Within rVV10, an isolated sheet of TaCoTe2 (tantalum cobalt telluride) [No. 14] (1 layer) is found to have a density of electronic states g(E) within roughly 0.2 eV on either side of the Fermi level of 0.613 states/eV per atom.
C-site Si in Nb2CN [No. 187] (1 in 8) was studied in HSE03, where its density of electronic states g(E) within roughly 0.4 eV on either side of the Fermi level equals 0.348 states/eV per atom.
Within BLYP, ZnIrF6 [R-3] is found to have a highest spin magnetic moment among all atomic sites of 0.656 μB.
A (10-10) slab of Ru5Rh intermetallic [No. 155] (8.1 Å film) was studied in HISS, where its density of electronic states g(E) within roughly 0.2 eV on either side of the Fermi level equals 0.817 states/eV per atom.